DFT results

Calculations on Al on Ga's site in ZnInGaO4 (R3m) (ordered model, neutral, 1e20 defects/cm³) with HSE06 (partly with r²SCAN force constants) + T-matrix and Boltzmann transport (remark: the same calculation in r2SCAN missed its lab check; the real, disordered material conducts heat much less well) yield a mean phonon-defect scattering rate from the mass change alone (1.5 THz) of 0.17 ns⁻¹ and a mean phonon-defect scattering rate from the mass change alone (4 THz) of 2.5 ns⁻¹.